DFT results

Within PBEsol, an As atom occupying an O lattice site (As_O) (3-fold site) in ScIn2AlO6 (C2/m) (1 out of 24) is found to have an energy of substitution of 6.13 eV.
A Cu atom occupying a Pt lattice site (Cu_Pt) in LaPt4Ag (F-43m) (1 out of 16) was studied in r2SCAN+rVV10 (remark: doubtful), where its energy of substitution equals 0.62 eV.
A Bi atom occupying a Sc lattice site (Bi_Sc) in NaCl-type scandium monoselenide (1 out of 16) was studied in PBEsol, where its energy of substitution equals 5.23 eV.
Within PBEsol, Ir substituting for Co (next to 12 Co) in Co7Al (Fm-3m) (1 in 28) is found to have an energy of substitution of -0.29 eV.